Simulation summary

According to r2SCAN, Ti4CN3(01-15) surface [R-3m] (outermost layer N, subsurface Ti, N, Ti and C and, on the other side, outermost layer Ti, subsurface N, Ti and C) has a mean surface excess energy per unit area of 2.11 J/m² and a half the trace of the mean surface stress tensor (tensile positive) of 2.0 N/m.
At the r2SCAN+rVV10 with HSE06 band edges level, a vacancy on the Te sublattice (V_Te) in AgCuGa2Te2Se2 [C2] shows an E_ZPL (hole capture, initial charge +1) of 0.64 eV, an E_rel (h⁺ capture at q = +1) of 0.12 eV, an average vibrational quantum for hole capture by a center of charge +1 of 12 meV, a classical NMP hole-capture barrier (initial charge state +1) of 0.58 eV, a PL peak position for radiative hole capture by the +1 charge state of 0.52 eV and a spectral width of the emission at T = 300 K (h⁺ capture, initial q = +1) of 0.19 eV.
At the HSE06 level, Ca3MnCl8 [R-3m] shows a calculated monolayer bandgap E_g of 5.63 eV.
At the r2SCAN level, TaNiP8(0001) surface [P-31c] (outermost layer P, subsurface 3 P) shows an electron work function of 5.04 eV.
According to HSE06, an Al–F defect pair (Al_Zr–F_i) in monoclinic ZrO2 (remark: Al_Zr–F_i can rearrange into a lower defect) has a metastable (1-/2-) level relative to the valence band maximum of 1.77 eV and a metastable (1-/2-) level's depth below the conduction band minimum of 3.44 eV.
According to r2SCAN with HSE06 band edges, a Cl substitutional on O (Cl_O) in AgSnO(PO4) [C2/c] (site 4e at 0 0.08 0.25, in equilibrium with the phases into which the crystal would decompose) (remark: further charges may be stable) has a formation energy with the Fermi level at midgap of 3.03 eV.
According to r2SCAN+rVV10, Ti3Sn5S12(001) surface [Pm] (outermost layer S, subsurface Sn and S, from the bulk band edges) has an ionisation energy of 5.61 eV.
At the r2SCAN with HSE06 band edges level, a Cd antisite on the Hg site (Cd_Hg) in HgCdO2 [C2/m] (in equilibrium with the phases into which the crystal would decompose) (remark: The perfect crystal gains by a distortion that a defect or a carrier set off in another calculation, so it is probably unstable at 0 K, and these numbers are for the undistorted form) shows a formation energy with the Fermi level at midgap of 1.03 eV.